DFT results

formula & functional & Hf-H bond distance to the departing ligand in the reactant complex [angstrom] & total Wiberg-Mayer bond order to the leaving ligand & relaxed force constant of the breaking bond [N/m] & Bader charge of the leaving ligand in the reactant [e] & electronic dissociation energy to unrelaxed fragments [kJ mol⁻¹] \\
\hline
the gas-phase reaction HfCp2H2 → HfCp2H + H & PBE0-D3(BJ) & 1.843 & 0.81 & 160 & -0.54 & 330 \\